Calculated properties

hydroxylated bixbyite In2O3(111), with 3.4 bridging OH per nm², reaction O-H* + O-In(acac)2* → (O)2In(acac)* + Hacac (later ligand exchange; following O-H* + In(acac)3 → O-In(acac)2* + Hacac; the grafted In is bonded to one O and one OH of the surface), 1.78 nm² cell
functional: HSE06-D3(BJ)//r2SCAN+rVV10
remark: r2SCAN+rVV10 missed its lab check on barriers; a higher saddle may lie on the way; may be largely strain
barrier height: 2.17 eV
activation energy of the reverse reaction starting from the adsorbed products: 0.61 eV
maximum uphill energy along the full pathway through desorption, from any state to any later one: 2.57 eV

wurtzite GaN [P63mc], Be on Ga's site next to P on N's site, in its lowest form at each charge
functional: DFT (r2SCAN)
remark: not checked against measurements
lowest principal value of the elastic dipole tensor for q = +1, EF = E_VBM (positive = expansive): -2.8 eV
second-largest principal value of the elastic dipole tensor Pij at q = +1 with the Fermi level at the valence band edge (positive sign for expansion): 11.4 eV
elastic dipole tensor, max. principal value (q = +1, EF at VBM, > 0 for expansion): 18.2 eV

amorphous Hf2Si2O5N2, reaction Hf-O + NH3 → Hf-NH2 + H-O of one molecule with one Hf-O bond, at one 1.96 Å bond picked for a low product, with the attacked Hf bonded to 6 O, and the leaving O to 2 Hf at an angle of 147° to the bond, at the transition state
functional: r2SCAN+rVV10
remark: a learned potential made the glass; other bonds change too; the attacked bond doesn't fully break
QTAIM charge of the attacked Hf center: 2.61 e
partial charge (Bader) on the leaving O: -1.26 e
Bader charge on the N atom of the molecule: -1.46 e
transferred-H Bader charge: 0.55 e

H-covered Si(111), reaction Cl(g) + H* → HCl(g) (abstraction by a radical) at a surface Si atom, 1.15 nm² cell
functional: transition-state theory on r2SCAN+rVV10
remark: this method missed its lab check on barriers; a lower path may exist; a state is metallic, and so sensitive to the k-mesh; other bonds change too; the surface has already gained unpaired spins
log10 of the rate constant (s⁻¹) for reaction from the adsorbed state at 400 °C: 8.4
log10 of the rate constant (s⁻¹) for reaction from the adsorbed state at 600 °C: 9.6
log10 of the rate constant (s⁻¹) for reaction from the adsorbed state at 800 °C: 10.4
log10 of the rate constant (s⁻¹) for reaction from the adsorbed state at 1000 °C: 10.9

Al₂O₃ layer on the (0001) surface of GaN, N atom (bonded to 4 Ga at 1.90 to 1.95 Å; 3.2 Å from the defect's centre; 1.7 Å into the GaN from the interface at the Ga face (0001) of GaN) at an N vacancy with added O (charge +1; 1.5 Å into the GaN from the interface at the Ga face (0001) of GaN) in a stack
functional: r2SCAN ΔSCF on HSE06 geometries
remark: atoms' shifts narrowly missed their lab check; one small model of the interface; the glass has partly ordered
N 1s core-level shift relative to the same atom in the defect-free structure: 0.50 eV

AlF₂I adspecies on the Al termination of Ni₂Al₃(101̄1)
functional: rev-vdW-DF2
remark: this method missed its lab check on binding energies
ΔG of adsorption at 200 °C and a pressure of 10 Pa, harmonic adsorbate model: -1.38 eV
ΔG of adsorption at 300 °C and a pressure of 10 Pa, harmonic adsorbate model: -1.11 eV
ΔG of adsorption at 400 °C and a pressure of 10 Pa, harmonic adsorbate model: -0.85 eV

amorphous InGaZnO4 (cooled at 3 K/ps), O atom (bonded to 1 In, 1 Ga and 2 Zn; 2.64 Å from the defect) at an O vacancy with one H 3.6 Å away (charge -1; as H on metal; the missing O was bonded to 2 In and 1 Zn; the metals nearest to the vacant site are Zn at 1.4 Å, Ga at 1.5 Å, In at 2.4 Å, Zn at 2.9 Å and Zn at 3.5 Å)
functional: HSE06 on r2SCAN geometries
remark: such values missed their lab check; a learned potential made the glass; metals trap two of the electrons, and in HSE06 such forms are almost never as stable as charge +1
¹⁷O NMR quadrupolar coupling parameter C_Q: 2.52 MHz

shorted Hf₀.₅Zr₀.₅O₂-based FeCAP (Pca21 phase, (111) orientation) with Ir(111) electrodes, 6 cation planes thick, ordered alloy, fcc Ir strained to fit the film, abrupt single-domain model, polarization counted from cubic fluorite, with 1/2 O removed and 1/2 F added for each outermost cation at its top interface, polarized away from the top interface
functional: PBEsol on r2SCAN+rVV10 geometries
remark: the same calculation in HSE06 missed its lab check
conduction-band offset from the electrode Fermi level (P away from the interface): 1.55 eV
electron Schottky barrier height with polarization pointing toward the interface: 1.94 eV
EF − EV at the interface that the polarisation points away from: 2.46 eV
depth of the valence-band maximum below the electrode Fermi level (P toward the interface): 2.06 eV

wurtzite aluminum nitride [P6₃mc], Ni_Al, charge 0, spin 3/2, about C3v symmetry, nucleus: Al with 4 N at 1.89 to 1.90 Å, 3.07 Å from the atom with the most spin, mean of 3 alike
functional: hybrid DFT (HSE06)
remark: the isotropic part lacks core polarization
principal ²⁷Al hyperfine coupling of smallest magnitude: 0.07 MHz
intermediate-magnitude principal value of the ²⁷Al hyperfine tensor: -0.45 MHz
largest-magnitude principal value of the ²⁷Al hyperfine tensor: 1.69 MHz

Al(C2H5)2Cp adsorbed on Al-terminated D023-ZrAl3(110)
functional: detailed balance with unit sticking on optB88-vdW//rev-vdW-DF2
remark: the same calculation in rev-vdW-DF2 missed its lab check on binding energies; some starts fell apart, so it may be short-lived
log10 of the thermal desorption rate constant k_des in s⁻¹ at 200 °C: 4.4
log10 of the thermal desorption rate constant k_des in s⁻¹ at 300 °C: 6.9
log10 of the thermal desorption rate constant k_des in s⁻¹ at 400 °C: 8.6

the aqueous cleavage of the Si-Sb bond of SiF3-SbH2 (a cluster model of antimony-doped silicon) by OH⁻, 3 further explicit waters, etchant at 1 mol/L, associative path
functional: DLPNO-CCSD(T)/CBS//B3LYP-D4 plus ωB97M-V/SMD solvation
remark: this method missed its lab check
effective activation Gibbs energy at 25 °C (maximum rise above the lowest preceding minimum, reactants included): 38.3 kJ/mol
log10(k_Eyring/s⁻¹) per bond at 25 °C with 1 mol/L etchant: 6.1

SiCH₂CHCH₂* → CH₂CHCH₂* + Si* on the Co/Si-terminated CoSi₂(110) surface
functional: rev-vdW-DF2
remark: not checked against measurements
reaction energy at infinite separation of the adsorbed species: 0.20 eV

silicon (Si) [Fd3̄m], Mn on an interstitial site at the Shockley partial with a 90° angle between Burgers vector and dislocation line, Burgers vector 1/6⟨112⟩, line along ⟨110⟩, glide plane (111), core structure: glide set, with the single-period reconstruction, one defect per 15.4 Å of line
functional: DFT (r2SCAN)
shortest bond length of Mn at the dislocation core in the +1 charge state: 2.36 Å
q_Löwdin(Mn) at the dislocation core, defect charge q = +1: 0.86 e
Hirshfeld magnetic moment of Mn at the dislocation core in charge state +1: 3.50 μ_B
distance of the lowest-energy site from the dislocation core centre, charge state +1: 1.0 Å
excess Voronoi volume, in the undecorated dislocation core, of the lowest-energy site for defect charge +1: 2.0 %

substitutional Cu on an W site at the coincidence interface between tetragonal WSi₂(110) and Si-terminated cubic 3C-SiC(111), W replaced by a solute atom 1.3 Å from the interface, coverage one solute per 0.71 nm², 4 and 9 surface cells matched, relative rotation 0.2°, SiC strained -1.7% and -2.5%
functional: DFT (r2SCAN)
remark: not checked against measurements; an idealized interface, with no sites tried inside the SiC
segregation energy from substitutional solution in the WSi₂ bulk (negative when the solute is bound): -1.99 eV

amorphous SiO₂ with 4.1 F atoms/nm², surface Si atom (bonded to F and 3 O, and to N of the adsorbate; 0.9 Å below the adsorbate-free surface's top heavy atom) beside intact adsorbed NMe3, adsorbed at an areal density of 0.69/nm²
functional: HSE06 ΔSCF on r2SCAN+rVV10 geometries
remark: its lab check passed, but had no case like this; one small patch, and a learned potential made the glass; the surface is metastable, as it has a lower form
Si 2p3/2 core-level binding energy (CLBE, from the surface's pre-adsorption vacuum level, aligned to one measured peak): 109.71 eV
Si 2p3/2 chemical shift referenced to the substrate's own Si 2p3/2 line: 0.14 eV

zirconium disilicide (ZrSi₂) [Cmcm], unsupported nanowire of diameter 0.93 nm with its axis along [100], made, 15 atoms per unit cell, composition Zr₅Si₁₀, T = 300 K, transport along the wire axis
functional: DFT (r2SCAN)
remark: not checked against measurements; partly reconstructed from the ideal cut; magnetic here, unlike the bulk, perhaps spuriously; its moments gain little, and may vanish with more k-points
ballistic conductance at E − EF = -0.2 eV: 3.03 G₀
ballistic conductance at E − EF = -0.1 eV: 1.58 G₀
ballistic conductance at E − EF = +0.1 eV: 2.67 G₀
ballistic conductance at E − EF = +0.2 eV: 3.60 G₀